Computed values

Ce-substituted rutile GeO₂ (P42/mnm) ([Ce] = 7.5×10²⁰ cm⁻³, 2.08% of Ge sites), periodic charge-neutral dopants, lattice of the undoped crystal from r2SCAN, site point group mmm, no spin-orbit coupling; TASK on r²SCAN geometries (remark: not checked against measurements; another form is close in energy, and other methods may prefer it); dopant scattering potential for electrons (rms matrix element times cell volume, between states 0.62 Å⁻¹ apart and 1.07 eV from the band edge) 26 eV Å³
2H-MoS2 (P63/mmc) with a substitutional Re_Mo density of 7.7×10²⁰ cm⁻³ (4.17% of the Mo sublattice), layered crystal in bulk form, neutral dopant superlattice, r2SCAN+rVV10 cell parameters of the undoped host, SOC excluded; TASK on r²SCAN+rVV10 geometries (remark: not checked against measurements); dopant scattering potential for electrons (rms matrix element times cell volume, between states 1.32 Å⁻¹ apart and 0.00 eV from the band edge) 85 eV Å³
GaAlAs2 (P-4m2) at a substitutional S doping level of 1.4×10²¹/cm³ (6.25% of As positions), ordered alloy, periodic dopants in charge state q = 0, undoped lattice parameters from r2SCAN, w/o SOC; LAK on r²SCAN geometries (remark: not checked against measurements); dopant scattering potential for electrons (rms matrix element times cell volume, between states 1.11 Å⁻¹ apart and 0.00 eV from the band edge) 58 eV Å³
BP:Sn (F-43m, N_Sn = 6.7×10²⁰ cm⁻³, 1.56% of B sites), periodically repeated neutral dopants, lattice constants fixed at the undoped r2SCAN values, no SOC; LAK on r²SCAN geometries (remark: not checked against measurements); dopant scattering potential for electrons (rms matrix element times cell volume, between states 0.69 Å⁻¹ apart and 0.04 eV from the band edge) 3 eV Å³
Te-doped Si3Ge (P-4m2, 3.12% of Ge sites substituted, 3.8×10²⁰ cm⁻³), ordered alloy, periodic dopants in charge state q = 0, undoped lattice parameters from r2SCAN, w/o SOC; TASK on r²SCAN geometries (remark: not checked against measurements); dopant scattering potential for electrons (rms matrix element times cell volume, between states 0.57 Å⁻¹ apart and 0.21 eV from the band edge) 90 eV Å³
GaP:Te (F-43m, N_Te = 7.7×10²⁰ cm⁻³, 3.12% of P sites), periodically repeated neutral dopants, lattice constants fixed at the undoped r2SCAN values, no SOC; LAK on r²SCAN geometries (remark: not checked against measurements); dopant scattering potential for electrons (rms matrix element times cell volume, between states 1.15 Å⁻¹ apart and 0.03 eV from the band edge) 96 eV Å³
GaAs (F-43m) with a substitutional antimony concentration of 1.4×10²¹ cm⁻³ (6.25% of the arsenic sublattice), periodically repeated neutral dopants, lattice constants fixed at the undoped r2SCAN values, no SOC; r2SCAN (remark: not checked against measurements); dopant scattering potential for electrons (rms matrix element times cell volume, between states 1.11 Å⁻¹ apart and 0.41 eV from the band edge) 45 eV Å³
GaAs (F-43m) with B on 1.56% of the Ga sites (3.4×10²⁰ cm⁻³), periodic array of neutral dopants, at the undoped r2SCAN lattice, no spin-orbit coupling; LAK on r²SCAN geometries (remark: not checked against measurements); dopant scattering potential for electrons (rms matrix element times cell volume, between states 0.96 Å⁻¹ apart and 0.43 eV from the band edge) 120 eV Å³
Hf-doped α-Ga2O3 (R-3c) with 3.12% of the Ga sites substituted (1.3×10²¹ cm⁻³), periodically repeated neutral dopants, lattice constants fixed at the undoped r2SCAN values, no SOC; r2SCAN (remark: not checked against measurements); dopant scattering potential for electrons (rms matrix element times cell volume, between states 0.70 Å⁻¹ apart and 1.31 eV from the band edge) 33 eV Å³
Pmc2₁ MgZnO2 with an W-for-Mg substitution level of 3.12% (6.6×10²⁰ cm⁻³), chemically ordered alloy, supercell of neutral dopants, lattice constants from undoped r2SCAN, m dopant site, SOC not included; TASK on r²SCAN geometries (remark: not checked against measurements; another form is close in energy, and other methods may prefer it); dopant scattering potential for electrons (rms matrix element times cell volume, between states 0.56 Å⁻¹ apart and 0.78 eV from the band edge) 140 eV Å³
InGaZnO4 (R3m) with P on 11.1% of the Zn sites (1.4×10²¹ cm⁻³), crystal with Ga and Zn in separate layers, periodic array of neutral dopants, at the undoped r2SCAN lattice, site symmetry m, no spin-orbit coupling; r2SCAN (remark: not checked against measurements; the host is distorted throughout the cell; another form is close in energy, and other methods may prefer it); dopant scattering potential for electrons (rms matrix element times cell volume, between states 0.73 Å⁻¹ apart and 1.51 eV from the band edge) 40 eV Å³
α-Ga2O3 (R-3c) with Sn on 3.12% of the Ga sites (1.3×10²¹ cm⁻³), periodic array of neutral dopants, at the undoped r2SCAN lattice, no spin-orbit coupling; r2SCAN (remark: not checked against measurements); dopant scattering potential for electrons (rms matrix element times cell volume, between states 0.70 Å⁻¹ apart and 1.31 eV from the band edge) 79 eV Å³
Te-doped In2O3 (Ia-3, 9.5×10²⁰ cm⁻³, 3.12% of In sites substituted), r2SCAN cell dimensions of the dopant-free crystal, periodic neutral dopants on 6-coordinate sites with O ligands, local point group 3, spin-orbit effects excluded; LAK on r²SCAN geometries (remark: not checked against measurements; another form is close in energy, and other methods may prefer it); dopant scattering potential for electrons (rms matrix element times cell volume, between states 0.62 Å⁻¹ apart and 1.21 eV from the band edge) 170 eV Å³